Simulation summary

Formula & Space group & Functional & Result & measured \\
\hline
Li2SrZrCl8 & P-1 & r2SCAN+rVV10 & d$_{NN}$(Li–Cl) 2.32 Å; d$_{NN}$(Zr–Cl) 2.44 Å; d$_{NN}$(Sr–Cl) 2.83 Å & - \\
In4SnBi & Pmmn & r2SCAN meta-GGA & density of states at the Fermi level 0.46 per eV per atom & - \\
Ba2InSbSe5 & Cmc21 & r2SCAN+rVV10 & crystallographic density D$_x$ 5.59 g cm⁻³ & Ba2InSbSe5 (orthorhombic): density 5.65 g/cm³ (153 K, calculated from X-ray cell) \\
Al$_2$Ni$_4$TaSc & P4/mmm & r2SCAN meta-GGA & bulk elastic modulus 167 GPa & - \\